First-principles data

Q: What does r2SCAN+rVV10 give for ordered BSe0.5S0.5 (R-3m)?
A: The formation enthalpy is -0.33 eV/atom.

Q: What does r2SCAN give for NbNi2Si2 (I4/mmm)?
A: The formation enthalpy is -0.60 eV/atom.

Q: What does r2SCAN+U give for Rb3MnO4 (P21/m)?
A: The formation enthalpy is -1.76 eV/atom.

Q: What does PBE give for TaSe2 (P6_322)?
A: The formation enthalpy is -0.61 eV/atom.

Q: What does r2SCAN+rVV10 give for GdBiSe3 (R3m)?
A: The formation enthalpy is -1.25 eV/atom.

Task: estimate the r2SCAN result for PdBi (P6_3/mmc).
Answer: formation enthalpy -0.20 eV/atom

Task: estimate the r2SCAN result for ordered RbI0.8Br0.2 (Amm2).
Answer: formation enthalpy -1.74 eV/atom

Q: What does r2SCAN give for Bi2Ni3Mn2O12 (R-3)?
A: The formation enthalpy is -1.28 eV/atom.

Q: What does r2SCAN+rVV10 give for CaBi2XeO4 (P4/mmm)?
A: The formation enthalpy is -1.64 eV/atom.

Task: estimate the r2SCAN result for BaNbS3 (Pma2).
Answer: formation enthalpy -1.66 eV/atom

Task: estimate the HSEsol result for ordered Cs0.5Li0.5MgBi (C2/m).
Answer: formation enthalpy -0.53 eV/atom

Q: What does r2SCAN give for ZnFe2TcO6 (R3)?
A: The formation enthalpy is -1.64 eV/atom.

Task: estimate the r2SCAN result for YPd2O4 (I41/a).
Answer: formation enthalpy -1.81 eV/atom

Task: estimate the r2SCAN result for TlGd3O6 (C2/m).
Answer: formation enthalpy -2.98 eV/atom

Q: What does r2SCAN+U give for NiSeO3·H2O (Ama2)?
A: The formation enthalpy is -1.10 eV/atom.

Q: What does r2SCAN give for NaInSn (Pnma)?
A: The formation enthalpy is -0.24 eV/atom.